First-principles data

Calculations on the reaction O-[C4H12NSi]* + Hf(NEtMe)4 → O-Hf(NEtMe)3* + [C4H12NSi]NEtMe (Hf(NEtMe)4 = tetrakis(ethylmethylamido)hafnium) at a full inhibitor layer of bis(dimethylamino)dimethylsilane (bound by SiMe2(NMe2)2 + H* → SiC4H12N* + C2H7N; 2.1 per nm²), less one molecule per cell, on amorphous SiO2 with 4.1 OH per 100 Å² of surface (A = 1.45 nm², P = 10 Pa) with transition-state theory on rev-vdW-DF2//r²SCAN+rVV10 (remark: not checked against measurements; one patch of a glass that a learned potential made; the reference layer relaxed to a lower form; the slab has a lower form; with estimated vibrations) yield a log10(k/s⁻¹) from the adsorbed state at 250 °C of -7.6.

Calculations on the reaction N-H* + HfCp2Cl2 → N-Hf(C5H5)2Cl* + HCl (HfCp2Cl2 = dichlorobis(cyclopentadienyl)hafnium) at a full inhibitor layer of acetylacetone (enol) (bound by Hacac + NH2* → C5H7O2* + NH3; 3.4 per nm²) on a-Si3N4 with an areal density of 4.3 per nm² for NH2 and 4.3 per nm² for NH (A = 1.16 nm², P = 10 Pa) with transition-state theory on optB88-vdW//r²SCAN+rVV10 (remark: not checked against measurements; from a constrained structure, not a true saddle; its edge-sharing tetrahedra may be unusually reactive; one patch of a glass that a learned potential made; the slab has a lower form; with estimated vibrations) yield a log10(k/s⁻¹) from the adsorbed state at 250 °C of -74.9.